| compound | symmetry | case | functional | remark | result |
|---|---|---|---|---|---|
| tetragonal scheelite bismuth vanadate | - | - | LDA | - | computed bandgap 2.07 eV |
| BiCsSTe | R3m | neutral missing sulfur atom (VS), 28-atom cell, chemical potentials of the pure elements | LDA | doubtful: it includes the strain energy of another functional's geometry | energy of formation 2.49 eV |
| calcium fluoride (CaF2) | Fm-3m | zinc incorporated on the calcium sublattice (ZnCa), substitution level 1/8 | HSE06 | - | substitution energy E_sub 5.31 eV |
| Ni2CoMo3Si3(100) | Imm2 | 5.5 Å thick | r²SCAN | - | average nearest-neighbour interatomic distance 2.308 Å; slab thickness d between the centres of the outermost atoms 4.232 Å; shortest interatomic distance 2.204 Å |
| Ag2Au5(001) | C2/c | 3.7 Å thick | EAM (force field) | - | γ_surf 1.24 J m⁻² |
| GaInP2(010) | Cm | 4.0 Å thick | PBEsol+D3(BJ) | - | VBM depth below vacuum 5.45 eV |
| LaLiO2 | P4/nmm | - | DD-RSH-CAM | - | computed bandgap 3.83 eV |
| Sn2ZnCd3O8 | Imm2 | aluminum incorporated on the tin sublattice (AlSn), substitution level 1/4 | HSE12s | - | computed widest band gap in the vicinity of the Fermi level 1.639 eV; computed energy gap between occupied and unoccupied states 0.165 eV; max. atomic spin moment ms 0.507 Bohr magnetons |
| Al2GaIn3As5P | Cm | - | SCAN+rVV10 | - | electron effective mass m* 0.06 m_e |
| CoHfGe2(101) | P4/nmm | 10.4 Å thick | r2SCAN+rVV10 | - | density of states within about 0.2 eV of the Fermi energy 0.579 states/eV per atom |
| AlAu4(010) | Cmmm | 9.7 Å thick | r²SCAN | - | average nearest-neighbour interatomic distance 2.601 Å; slab thickness d between the centres of the outermost atoms 7.921 Å; shortest interatomic distance 2.567 Å |
| NiYAs | Cmcm | - | r²SCAN | - | density of states within about 0.4 eV of the Fermi energy 0.415 states/eV per atom |
| InZr6C(11-20) | R-3 | 12.8 Å thick | r²SCAN | - | density of states within about 0.2 eV of the Fermi energy 1.008 states/eV per atom |
| IrRuMnGe | F-43m | neutral manganese on the ruthenium site (MnRu), calculated in a cell of 32 atoms | r²SCAN | - | density of states within about 0.4 eV of the Fermi energy 0.441 states/eV per atom; spin polarization near EF 83.64 %; total spin moment ms of the cell 37.38 Bohr magnetons; max. atomic spin moment ms 3.935 Bohr magnetons |
| Al4GaIn3N2P6 | Cm | - | r²SCAN | - | mean nearest-neighbour (NN) separation for indium 2.222 Å; mean nearest-neighbour (NN) separation for gallium 2.074 Å |
| NaCl-type thorium mononitride(001) | - | 15.4 Å thick | r2SCAN+SOC | - | computed bandgap 0.00 eV |